DFT results

When the Si_Zn–V_Zn complex in wurtzite ZnO (space group P6_3mc) (charge +1, spin 1/2, about C1 symmetry, nucleus: Zn with 4 O at 1.94 to 2.00 Å, 2.0 Å from the atom with the most spin, the lower in isotropic coupling's size of 2 such) is calculated with HSE06 (remark: the isotropic part lacks core polarization), the isotropic ⁶⁷Zn hyperfine coupling a is -17.7 MHz and the axial ⁶⁷Zn hyperfine coupling b (A∥ = a + 2b) is -1.63 MHz.